Computed values

K$_{2}$Cs$_{2}$OBr$_{2}$ (I4/mmm, No. 139) / SevenNet-l3i5 (machine-learned potential) (remark: without LO-TO splitting) / top optical phonon 230 cm⁻¹